DFT results

Q: What does AM05 give for N2TaW [Imm2, orthorhombic] (remark: doubtful: it includes the strain energy of another functional's geometry)?
A: The formation energy is -0.7 eV/atom.

Task: estimate the rev-vdW-DF2 result for Pt3S6Se4Ta2 [P3m1, trigonal].
Answer: formation energy -0.6 eV/atom

Q: What does PBEsol+DMFT give for CrH6K2Li [P-3m1, trigonal]?
A: The largest lasting moment of a d shell in the paramagnet is 3.283 μB and the largest instantaneous moment of a d shell is 3.460 μB.

Q: What does DFT-PBEsol give for Hf3Co2Ni2Si5 [Pmm2]?
A: The volume is 15 Å³/atom.

Q: What does DFT (LDA) give for HfMoS6Sn [P3m1, trigonal]?
A: The density of states within about 0.2 eV of the Fermi level is 0.211 states/eV per atom.

Task: estimate the DFT-PBEsol result for Cu2HgSiO4 [Pmn21].
Answer: volume 12 Å³/atom

Task: estimate the DFT-r2SCAN result for RuVCoGa [F-43m].
Answer: formation energy -0.4 eV/atom

Q: What does DFT-r2SCAN give for Ni3Sn [Pm-3m, cubic] (using the Ni3Fe cell parameters)?
A: The bulk modulus is 362 GPa.

Task: estimate the DFT-PBEsol result for In2Se3Y7 [C2/m, monoclinic] (+1.5% (001) biaxial strain).
Answer: volume 27 Å³/atom

Q: What does DFT-PBEsol give for AgPt6Zr [P4/mmm, tetragonal]?
A: The volume is 16 Å³/atom.

Q: What does DFT-PBEsol give for BiCu2ScSe4 [Amm2, orthorhombic] (remark: doubtful: the gap is so narrow that the bands may be inverted)?
A: The electron effective mass is 0.30 m_e.

Task: estimate the HSE06+D3 result for C12H8AuN5O3 [C2].
Answer: mean distance from the Au site to its 2 nearest neighbours 2.023 Å

Q: What does DFT (LDA) give for BaPb3Rh [I4mm, tetragonal]?
A: The formation energy is -0.4 eV/atom.

Task: estimate the HSE06+D3 result for C12H12Br2Cl2CuN2 [P-1].
Answer: longest distance from H to its first shell of neighbours 1.093 Å

Task: estimate the GFN1-xTB (tight binding) result for SiC [P3m1].
Answer: bulk modulus 201 GPa
Experiment gives SiC (β (3C), F-43m) a bulk modulus of 225 GPa (298 K, from elastic constants).

Q: What does r2SCAN+D3(BJ) give for Bi2MgSn2 [R-3m, rhombohedral] (remark: doubtful: it includes the strain energy of another functional's geometry)?
A: The formation energy is 0.0 eV/atom.